Computed values

With SevenNet-l3i5+D3(BJ) (machine-learned potential), we obtain for a Cl-for-S substitution (Cl_{S}) (site 1 of 2) in trigonal Al4TeSeS2 (space group P3m1) (substitution level 1/8) a substitution energy of 0.1 eV.
Calculations on a Fe-for-Be substitution (Fe_{Be}) in hexagonal NaBeAs (sodium beryllium arsenide) (space group P63/mmc) (substitution level 1/8) with DFT (PBEsol) (remark: doubtful: it includes the strain energy of another functional's geometry) yield a substitution energy of 1.9 eV.
With DFT (PBEsol), we obtain for a Se-for-S substitution (Se_{S}) (next to 3 Cd and 1 Hg) in hexagonal HgCdS2 (mercury cadmium sulfide) (space group P63mc) (substitution level 1/16) a substitution energy of 0.1 eV.
Calculations on a Sb-for-Pb substitution (Sb_{Pb}) in orthorhombic ScPb2TaO6 (scandium lead tantalum oxide) (space group Amm2) (substitution level 1/6) with DFT (PBE) yield a substitution energy of 1.8 eV.
Calculations on Al substituting for Si (8-fold site) in CsEuSi4 (space group Pmmm) (1 in 16) with DFT (PBEsol) yield a substitution energy of 0.6 eV.
Calculations on a Ga-for-Si substitution (Ga_{Si}) (next to 4 Si) in hexagonal SiGe (space group P-6m2) (substitution level 1/36) with r2SCAN meta-GGA (remark: doubtful) yield a substitution energy of 0.1 eV.
Calculations on a Bi-for-Te substitution (Bi_{Te}) (site 1 of 6) in monoclinic W2SeTe3 (space group Pm) (substitution level 1/12) with r2SCAN+rVV10 (remark: doubtful: it includes the strain energy of another functional's geometry) yield a substitution energy of 1.1 eV.
With PET-OMAD-S (machine-learned potential), we obtain for a Ga-for-Si substitution (Ga_{Si}) (site 3 of 5) in monoclinic Sn2Si5Ge7 (space group Cm) (substitution level 1/15) a substitution energy of -0.1 eV.
With DFT (PBE), we obtain for a Pd-for-Cu substitution (Pd_{Cu}) in cubic Cu2O (copper oxide) (space group Pn-3m) (substitution level 1/16) (remark: doubtful: it includes the strain energy of another functional's geometry) a substitution energy of 0.4 eV.
With PET-OMat-S (machine-learned potential), we obtain for As substituting for C in Si7C (space group P-43m) (1 in 4) a substitution energy of -1.4 eV.
Calculations on an Ag-for-Hg substitution (Ag_{Hg}) in hexagonal MgPtHgSi (magnesium platinum mercury silicide) (space group P63mc) (substitution level 1/8) with DFT (PBE) yield a substitution energy of -0.8 eV.
Calculations on Pb substituting for Ga in GaAl3O6 (space group R-3) (1 in 4) with MACE-MPA-0 (machine-learned potential) yield a substitution energy of 4.5 eV.
Calculations on a S-for-N substitution (S_{N}) in trigonal ZrN (zirconium nitride) (space group P-3m1) (substitution level 1/18) with DFT (PBEsol) yield a substitution energy of 1.5 eV.
Calculations on an O-for-N substitution (O_{N}) in tetragonal Li4NF (space group I41/a) (substitution level 1/8) with DFT (PBEsol) yield a substitution energy of -2.2 eV.
Calculations on Au substituting for Pb in a sheet of PbFI (under +1.5% of biaxial strain in its plane, 1 in 8) with DFT (PBE) yield a substitution energy of 2.3 eV.
Calculations on a C-for-As substitution (C_{As}) (site 4 of 4) in trigonal Al3BAs4 (space group P3m1) (substitution level 1/16) with r2SCAN meta-GGA yield a substitution energy of 1.4 eV.